Simulation summary

Calculations on Cd<sub>Al</sub> in MoSi2-type Au<sub>2</sub>Al (site fraction 1/16) with HSE06 yield a density of states N(E) averaged over approximately E<sub>F</sub> ± 0.4 eV of 0.218 states/eV per atom. Calculations on monoclinic Zr<sub>2</sub>TaSe<sub>5</sub>Te in #8 with vdW-DF3-opt1 yield a density of states N(E) averaged over approximately E<sub>F</sub> ± 0.4 eV of 0.405 states/eV per atom. With r2SCAN, we obtain for Br substituting for S in a sheet of TaS2 (1 in 24) a vacuum work function of 5.32 eV. With HSE06, we obtain for trigonal La<sub>3</sub>Pd<sub>6</sub>Zn<sub>2</sub>Al in #164 (remark: doubtful: it includes the strain energy of another functional's geometry) a ΔH<sub>f</sub> of -0.86 eV atom⁻¹.